Calculated properties

| Compound | Space group | Theory | Energy spacing of the two uppermost valence bands [eV] |
|---|---|---|---|
| SnInSe3 | P-31m | r²SCAN+rVV10 | 0.46 |